Computed values

formula	symmetry	case	method	remark	result
(100) surface of HfF4	-	reaction Hf(C2H5)4* → Hf vacancy + Hf(C2H5)4(g) at a top Hf atom (originally bonded to 6 F), periodic surface cell, 1.52 nm² in area	RPBE//r2SCAN+rVV10	not checked against measurements	E_des of the etch product -1.42 eV
a-InGaZnO4	-	O atom (neighbours Ga at 1.84 Å (which has 4 O), Ga at 1.85 Å (4 O), In at 2.21 Å (6 O)), sample 8, generated by quenching, no defect introduced	LAK ΔSCF on r2SCAN geometries	not checked against measurements; a learned potential made the glass	EB(O 1s) − ⟨EB(O 1s, defect-free film)⟩ 0.48 eV
tetragonal (P42/nmc) ZrO2 with C on 6.25% of the cation sites	-	stress-free, one quasi-random Zr30C2O64 cell	r2SCAN+rVV10	this method missed its lab check; the tetragonal cell is distorted, and is tetragonal only on average	mean static k value at fixed strain 30.2; ε_min^S (static, smallest principal value) 23.2; ε2^S (static, ε1^S ≤ ε2^S ≤ ε3^S, principal values) 32.0; highest principal component of the static clamped-strain permittivity 35.4
the reaction CH3CCH2* → CH3CCH* + H* on W(110)	-	-	harmonic transition-state theory on optB88-vdW//rev-vdW-DF2	the same calculation in rev-vdW-DF2 missed its lab check on barriers; the saddle is mainly another motion than the bond's breaking	log10 kf(200 °C) in s⁻¹ 12.4; log10 kf(300 °C) in s⁻¹ 12.5; log10 kf(400 °C) in s⁻¹ 12.6; log10 of the backward rate constant in site⁻¹ s⁻¹ at 300 °C and unit coverages 0.1
moly disilicide	I4/mmm	free-standing wire, 1.28 nm across and running along [001],, Mo25Si50 per period, 75 atoms in total	PBEsol on rescaled r2SCAN geometries	this method missed its lab check on elements' work functions	work function 4.35 eV
reaction Al(EtCp)Cl2* → AlCl2* + (EtCp)* on Al/Ir-terminated IrAl(110)	-	-	harmonic transition-state theory on RPBE//rev-vdW-DF2	-	log10 kf(200 °C) in s⁻¹ 7.8; log10 kf(300 °C) in s⁻¹ 8.9; log10 kf(400 °C) in s⁻¹ 9.7; log10 of the backward rate constant in site⁻¹ s⁻¹ at 300 °C and unit coverages 4.9; log10 of the reaction probability per gas-surface collision at 300 °C -1.1
beta-trisilicon tetranitride	-	Zn_{Si}, energetically preferred configuration in each charge state	DD-r2SCAN	the supercell may bias an open shell's anisotropy; not checked against measurements	change in formation energy per unit tensile biaxial strain in the (001) plane for charge state -1 with the Fermi level at the valence band maximum -251 meV/%; strain derivative of the defect formation energy for uniaxial stress along [100] (tensile strain positive), charge state -1, EF at the VBM, minimum over defect orientations -106 meV/%; max. dE_f/dε over orientations (uniaxial stress ∥ [100], tensile ε > 0, q = -1, EF = E_VBM) -19 meV/%
short-circuited NiSi2(111)/Al0.67Sc0.33N(0001)/NiSi2(111) capacitor with a wurtzite film and Si-terminated electrodes	-	8 cation planes thick, ordered alloy with zigzag chains of the rarer cation, fluorite-type NiSi2 strained to fit the film, abrupt single-domain model, polarized from bottom to top, with one N vacancy in the outermost layer at the bottom interface, one per 83 Å², neutral cell, planes counted from the interface that the polarization points away from	r2SCAN+rVV10	not checked against measurements	Fermi-level density of states of cation layer 1 0.017 per eV per cation; Fermi-level density of states of cation layer 2 0.0016 per eV per cation; Fermi-level density of states of cation layer 3 0.00018 per eV per cation; Fermi-level density of states of cation layer 4 3.5e-05 per eV per cation; Fermi-level density of states of cation layer 5 8.2e-05 per eV per cation; Fermi-level density of states of cation layer 6 0.00036 per eV per cation
reaction TaCp(CO)4(g) + 2 SiH3N(CH3)2(g) → TaSi2(s) + 2 CH3NCH2(g) + 5/3 CH3CCH(g) + 4 CO(g) + 19/6 H2(g)	-	-	CCSD(T) with measured sublimation enthalpies and rev-vdW-DF2's formation energy of the solid	-	ΔHr at 298 K 4.97 eV
slab model of the orthorhombic Pca21 HfO2 (101) surface (free-standing, 8 cation layers)	-	c as the polar axis, biaxial strain of +3%, OH⁻/H⁺ adsorbed on the positive/negative polar surfaces, 1 each per 39 Å²	one-shot HSE06 on r2SCAN+rVV10 orbitals and geometries	not checked against measurements	specific surface energy (mean of both faces, relative to the equally strained crystal and free H2O at 0 K) 1.2 J m⁻²; energy relative to the bulk monoclinic (P21/c) phase without strain and free H2O at 0 K 495.7 meV per cation; energy of the bulk counterpart under the same strain above the strain-free bulk P21/c phase 133.7 meV per cation; H2O adsorption energy per pair of charges placed on the faces, relative to the clean slab (negative if exothermic) -2.460 eV
N_O defect in a-In-Ga-Zn-O with a cation ratio of In:Ga:Zn = 1:2:1	-	average over sites	DD-PBE0	a learned potential made the glass; not checked against measurements, and a related check on crystals missed; a single hole may be bound too weakly	(+1/0) defect level below the bottom of the conduction band 1.51 eV; (0/−1) defect level below the bottom of the conduction band 1.38 eV; (+1/0) defect level above the top of the valence band 2.29 eV; (0/−1) defect level above the top of the valence band 2.42 eV
wurtzite GaN with 16.7% Zn and 16.7% Ti on the cation sublattice	-	(0001)-oriented film at -2% biaxial strain, single Ga32Zn8Ti8N48 special quasirandom structure	r2SCAN+rVV10	-	ECN(N) 3.9; mean bond distance of N to its bonded neighbours 1.935 Å